{"formula": "clean silicon (111)-2×2 with adatoms", "case": "band of the bend of SiH bonded to three Si (2 modes per cell) at the reacting site after the step AsH3(g) → AsH2* + H* (at an adatom and the nearest rest atom (bare Si and bare Si)), lateral cell size 1.5 nm²", "xc": "r2SCAN+rVV10", "remark": "the product may have lower forms", "ν̃_harm of the band's lowest-wavenumber component [cm⁻¹]": 626, "harmonic wavenumber of the highest mode in the band [cm⁻¹]": 631}
{"formula": "single Pt adatom at a densely packed step edge of Ir(100)", "xc": "r2SCAN+rVV10", "remark": "this method missed its lab check on barriers", "Ed on the upper terrace (hop mechanism) [eV]": 1.035, "diffusion barrier for hopping along the lower step edge [eV]": 0.781, "activation energy for hopping down over the step edge, starting at the upper edge [eV]": 1.263, "saddle-point energy for hopping down the step relative to the terrace-diffusion saddle point [eV]": 0.175, "push-out barrier for step descent, from the upper edge [eV]": 1.594, "EES (exchange), descent saddle relative to terrace saddle [eV]": 0.506}
{"formula": "β-Si3N4(0001) with 6.0 NH2 and 6.0 NH per nm²", "case": "band of the bend of NH bonded to two Si (mixed with the bend of CH bonded to two C and Ru; 2 modes per cell) at the reacting site after the step N-H* + Ru(EtCp)(dmpd) → N-Ru(EtCp)* + Hdmpd (dmpd = 2,4-dimethylpentadienyl), 1.5 nm² cell", "xc": "rev-vdW-DF2", "remark": "such values missed their lab check in r2SCAN+rVV10; the product may have lower forms", "intensity-weighted average harmonic wavenumber [cm⁻¹]": 1182}
{"formula": "N substituting for O near the a-HfO2/a-In3GaZn2O8 interface", "case": "mixed Ga/In/Zn coordination (1/2/1), 6.4 Å inside a-In3GaZn2O8 from interface 1", "xc": "HISS", "remark": "one site in one model; a metastable level in HSE06; includes a wider rearrangement of the stack; the same calculation in HSE06 missed its lab check", "thermodynamic transition level ε(+3/+2) relative to the valence band maximum of amorphous In3GaZn2O8 [eV]": 1.57, "thermodynamic transition level ε(+1/0) relative to the valence band maximum of amorphous In3GaZn2O8 [eV]": 1.91}